First-principles data

| Compound | Symmetry | Case | Method | Remark | Result |
|---|---|---|---|---|---|
| wurtzite Al0.67Sc0.33N containing 8.33 at.% boron relative to total cations | - | stress-free, single Al28Sc16B4N48 special quasirandom structure, collective polarization reversal through the hexagonal-BN-like intermediate | LDA | the same calculation in r2SCAN+rVV10 missed its lab check; real films switch at far lower fields | Ec,int from the path's maximum slope, forward direction 11.9 MV/cm; intrinsic switching field from the maximum slope of the energy path, backward 10.5 MV/cm |
| conversion of adsorbed CCHCHCHC and adsorbed oxygen into adsorbed CCHCCHC and adsorbed OH on Ru(0001) | - | - | rev-vdW-DF2 | not checked against measurements | reaction energy with each species adsorbed separately 1.30 eV |
| aqueous cleavage of the Si-N bond of Si(OH)3-NHSiH3 (a cluster model of silicon nitride) by water (helped by acetic acid) | - | associative attack at 1 molar etchant, with 3 more water molecules included explicitly | ωB97M-V/SMD//B3LYP-D4 | this method missed its lab check; ωB97M-V's Si-N barriers are far below those from measured etch rates | ΔE‡_elec(gas) contribution to ΔG‡ (25 °C) -18.5 kJ mol⁻¹; implicit solvation contribution to the free energy barrier at 25 °C -1.1 kJ mol⁻¹; ZPE part of the Gibbs barrier (25 °C) 10.8 kJ mol⁻¹; thermal enthalpy part of the Gibbs energy barrier at 25 °C -1.8 kJ mol⁻¹; entropic contribution (−TΔS‡) to the Gibbs free energy of activation at 25 °C 57.5 kJ mol⁻¹ |
| the gas-phase reaction TeHMe → Te + CH4 | - | - | transition-state theory on CCSD(T)//PBE0-D3(BJ) | not checked against measurements; the products need a change of spin | log10(k∞/s⁻¹) at 200 °C -5.6; log10(k∞/s⁻¹) at 300 °C -2.3; log10(k∞/s⁻¹) at 400 °C 0.0 |
| silicon carbodiimide nitride | Aea2 | antimony-for-silicon substitution | HSE06 | a charge may not be stable; this method missed its lab check on levels | zero-phonon line (ZPL) for electron capture at q = 0 3.67 eV; relaxation energy for electron capture in charge state 0 1.17 eV; mean energy of the phonons coupled to electron capture by a center of charge 0 93 meV; lower limit of the Huang-Rhys parameter for electron capture at q = 0 12.6; classical CC-diagram barrier to nonradiative electron trapping by a defect of charge 0 1.33 eV; luminescence peak if a centre of charge 0 captures an electron radiatively 2.50 eV |
| gas-phase oxidative addition Ru(CH3)Cp(CO) + SiH2Cl2 → Ru(SiH2Cl)(CH3)CpCl(CO) | - | - | ωB97X-D3(BJ) | the bond is only partly broken in the product | silicon–chlorine distance across the broken bond in the product 2.48 angstrom; BO_Mayer(Si–Cl) of the broken bond in the product 0.41; length of the newly formed Ru–Si bond in the product 2.40 angstrom; Mayer bond order of the product's new ruthenium–silicon bond 0.70; length of the newly formed Ru–Cl bond in the product 2.39 angstrom; Mayer bond order of the product's new ruthenium–chlorine bond 0.70 |
| non-bridging O bonded to one Al near the a-Al2O3/1L WSe2 interface | - | 1.0 Å from interface 2 on the amorphous Al2O3 side | r2SCAN+rVV10 | one site in one model; one charge is only metastable; a nearby site is lower; a lower state of another sort isn't counted; the defect moves or rebonds away from this site; the same calculation in HSE06 missed its lab check | (0/-1) charge transition level above the VBM of monolayer WSe2 -0.63 eV |
| bare C54-TiSi2(001) | - | reaction Mo(MeCp)(CO)2(NO) → Mo(MeCp)(CO)2* + NO* (Mo(MeCp)(CO)2(NO) = dicarbonyl(methylcyclopentadienyl)(nitrosyl)molybdenum), 1.57 nm² cell | optB88-vdW//r2SCAN+rVV10 | r2SCAN+rVV10 missed its lab check on barriers; from a constrained structure, not a true saddle; the adsorbed molecule has a nearly broken bond; the slab has a lower form | reaction barrier from the adsorbed state 0.24 eV |